First-principles data

Task: estimate the DFT (PBEsol) result for diffusion of the Si_Hf-v_Hf complex in monoclinic hafnia (path: the lowest for long-range travel along one line, charge -4) (remark: a rival form or path lies close; not checked against measurements).
Answer: lowest principal value of the saddle's elastic dipole less the ground state's orientation average (positive if it expands the crystal) -31.7 eV, middle principal value of the saddle's elastic dipole less the ground state's orientation average (positive if it expands the crystal) -17.4 eV and highest principal value of the saddle's elastic dipole less the ground state's orientation average (positive if it expands the crystal) 0.1 eV

Task: estimate the DD-r²SCAN result for Ge migration by the interstitial mechanism in 3C-SiC [F-43m] (path: the lowest for long-range travel, charge 0) (remark: a rival form or path lies close; not checked against measurements).
Answer: lowest principal value of the saddle's elastic dipole less the ground state's orientation average (positive if it expands the crystal) -21.4 eV, middle principal value of the saddle's elastic dipole less the ground state's orientation average (positive if it expands the crystal) -10.4 eV and highest principal value of the saddle's elastic dipole less the ground state's orientation average (positive if it expands the crystal) 10.6 eV